{"compound": "ordered Rb0.5Na0.5InO2", "space_group": "P2/m", "method": "r2SCAN", "magnetic moment [μB/atom]": 0.00}
{"compound": "potassium tetraselenoantimonate", "space_group": "R3c", "method": "HSE06", "computed band gap [eV]": 2.45}
{"compound": "MgHfF6", "space_group": "R-3", "method": "r2SCAN", "formation energy [eV/atom]": -4.00}
{"compound": "CoSbO4", "space_group": "Cmm2", "method": "r2SCAN+U", "density [g/cm³]": 6.26, "energy above competing phases [meV/atom]": 50}
{"compound": "Mn2TlAsTe", "space_group": "I4mm", "method": "r2SCANh", "formation energy [eV/atom]": -0.51}
{"compound": "GdNb4C5", "space_group": "R-3m", "method": "r2SCAN", "bulk modulus [GPa]": 263}
{"compound": "germylsodium", "space_group": "R3m", "method": "r2SCAN", "density [g/cm³]": 1.93, "energy above competing phases [meV/atom]": 109, "cohesive energy [eV/atom]": 2.40}
{"compound": "FrCs2AgAt4", "space_group": "Cm", "method": "r2SCAN", "magnetic moment [μB/atom]": 0.00}